First-principles data

Q: What does PBEsol on HSE06 geometries give for a pair made of a P substitutional on C and a vanadium substitutional on Si in 4H-silicon carbide in P63mc (4H polytype, charge 0, spin 1, on the quasi-cubic site of C and the quasi-cubic site of Si, about C3v symmetry, nucleus: Si with 4 C at 1.84 to 1.93 Å, 2.69 Å from the atom with the most spin, mean of 3 alike) (remark: the isotropic part lacks core polarization)?
A: The isotropic ²⁹Si hyperfine coupling a is -18.4 MHz and the axial ²⁹Si hyperfine coupling b (A∥ = a + 2b) is -0.56 MHz.